Simulation summary

According to r2SCAN+rVV10, RbAuTe4 (C2/c) has an Au-site V_zz of 28.2 ×10²¹ V/m² and an asymmetry parameter of the electric field gradient at Au of 0.18.
According to r2SCAN meta-GGA, Cs₂Li₂ZnF₆ (cesium lithium zinc fluoride) (R-3m) has a Li-site V_zz of 0.40 ×10²¹ V/m².